Simulation summary

| Formula | Symmetry | System | Functional | Remark | Result |
|---|---|---|---|---|---|
| the gas-phase dissociative ionization e⁻ + GeF2(OH) → GeF(OH)⁺ + F + 2 e⁻ | - | - | r²SCAN-D4//ωB97X-D3(BJ) | not checked against measurements | 0 K thermochemical threshold energy 13.54 eV |
| Ru(0001) (clean surface) | - | C atom (bonded to 2 H and 2 C; one of 2 alike) of intact adsorbed Ru(EtCp)2, surface concentration Γ = 0.99 nm⁻² | PBEsol ΔSCF on r²SCAN+rVV10 geometries | its lab check passed, but had no case like this; at best metastable, as a reacted form is lower | C 1s binding energy (referenced to the Fermi level, calibrated to one measured line) 284.99 eV |
| Si(100)-(2×1), with one OH and one H on each dimer, and every OH on the same side of the row, after replacing 3.4 OH per nm² by F | - | reaction OH(surface) + 1/2 F2(g) → F(surface) + 1/2 O2(g) + 1/2 H2(g), 1.18 nm² cell | rev-vdW-DF2//r²SCAN+rVV10 | r2SCAN+rVV10 missed its lab check on metals | avg. reaction energy, zero to current coverage -0.62 eV |
| a-SiO2 slab with 4.1 surface OH per nm² | - | reaction O-H* + MoO2Cl2 → O-MoO2Cl* + HCl at a full inhibitor layer of pinacolborane (bound by HBpin + H* → BC6H12O2* + H2; 2.8 per nm²), 10 Pa gas pressure, 1.45 nm² cell | transition-state theory on r²SCAN+rVV10 | not checked against measurements; one patch of a glass that a learned potential made; the reference layer relaxed to a lower form; the slab has a lower form; with estimated vibrations | log10 of the net turnover frequency in s⁻¹ at 250 °C, neglecting competing reactions -12.3; log10 of the net turnover frequency in s⁻¹ at 400 °C, neglecting competing reactions -9.6; log10 of the net turnover frequency in s⁻¹ at 550 °C, neglecting competing reactions -7.8 |
| HCl adsorbed on Ni/Si-terminated NiSi(111) precovered with 10.4 O per nm² | - | 1.16 nm² cell | r²SCAN+rVV10//rev-vdW-DF2 | the same calculation in rev-vdW-DF2 missed its lab check on clean surfaces; the surface itself rearranges; the layer rearranges into a lower form than its reference; the layer has a lower arrangement that the search missed; the search may have missed a lower arrangement of the layer; may include a further rebuilding of the surface; it binds differently on the clean surface | shift in adsorption energy vs. the clean surface (positive if weaker) -0.11 eV |
| 4H-SiC | P63mc | F on C's site next to interstitial N, 4H polytype, charge +1, spin 1/2, on the hexagonal site of C, about Cs symmetry, nucleus: Si with 1 N at 1.78 Å and 3 C at 1.86 to 1.87 Å, 1.78 Å from the atom with the most spin | PBEsol on HSE06 geometries | a lower, rearranged state exists; the isotropic part lacks core polarization | ²⁹Si a_iso 11.0 MHz; silicon-29 dipolar hyperfine coupling constant (A∥ − A_iso)/2 0.45 MHz |
| (-111) face of bare monoclinic HfO2 | - | ordered monolayer of the thiol C6H6S (R-SH → RS* + H*, R = phenyl, H* on a surface anion) | rev-vdW-DF2 | this kind of calculation missed its lab check; at one density or more, protons moved, so the layer isn't quite the equation's product | grafting density σ with the lower energy per molecule (tested at 2.29 and 4.58) 2.29 molecules/nm² |
| GeH3⁻ + TiCl3 fragmentation channel in DEA to gaseous Ti(GeH3)Cl3 | - | - | r²SCAN-D4//ωB97X-D3(BJ) | not checked against measurements | 0 K thermochemical threshold energy 0.17 eV |
| gas-phase dissociative electron attachment e⁻ + NbF4(NHMe) → NbF4 + NHMe⁻ | - | - | ωB97M-V//ωB97X-D3(BJ) | not checked against measurements | 0 K thermochemical threshold energy 2.85 eV |
| a-InGaZnO4 at a low density of 5.24 g/cm³ | - | Ga atom (bonded to 4 O; 3.68 Å from the defect) at an O vacancy holding one H (charge -1; as H on metal; the missing O was bonded to 1 In, 1 Ga and 1 Zn; nearest metals Zn at 1.6 Å, Ga at 2.1 Å, In at 2.7 Å, In at 3.6 Å and In at 3.7 Å) | r2SCAN | not checked against measurements; a learned potential made the glass; metals trap two of the electrons, and in HSE06 such forms are almost never as stable as charge +1; includes a lasting rearrangement of the glass; without the cell's charged background, about 0.2 eV higher per unit of positive charge; with the core hole its sign may differ | initial-state gallium 1s core-electron binding energy minus its mean value in the film without defects 0.15 eV; change in the atom's initial-state Ga 1s binding energy on introducing the defect 0.03 eV |
| bare Cu(111) slab | - | reaction HfCp(NMe2)3 → Hf(C5H5)(NMe2)2* + NMe2* (HfCp(NMe2)3 = (cyclopentadienyl)tris(dimethylamido)hafnium), 10 Pa gas pressure, 0.88 nm² cell | transition-state theory on optB88-vdW//r²SCAN+rVV10 | r2SCAN+rVV10 missed its lab check on sticking probabilities; crowded by its periodic images; the product can fall back, so it assumes a further step that takes 1 s | log10 of the net turnover frequency in s⁻¹ at 150 °C, neglecting competing reactions -6.1; log10 of the net turnover frequency in s⁻¹ at 250 °C, neglecting competing reactions -8.3; log10 of the net turnover frequency in s⁻¹ at 350 °C, neglecting competing reactions -9.7; log10 of the net turnover frequency in s⁻¹ at 450 °C, neglecting competing reactions -10.7 |
| amorphous indium gallium oxide with an atomic In:Ga ratio of 1:5 | - | Ga atom (bonded to 5 O; 3.97 Å from the defect) at interstitial H (charge -1; as H on metal; nearest metals Ga at 1.7 Å, Ga at 1.8 Å, Ga at 2.3 Å, Ga at 2.8 Å and In at 3.3 Å) | LAK on r²SCAN geometries | such values missed their lab check; a learned potential made the glass; usually not the lowest form at this charge | nuclear quadrupole coupling constant C_Q of ⁷¹Ga -15.6 MHz |